compound, space group, theory, elastic shear modulus [GPa], Young modulus [GPa]
LaPt2In, P63/mmc, r²SCAN, 36, 97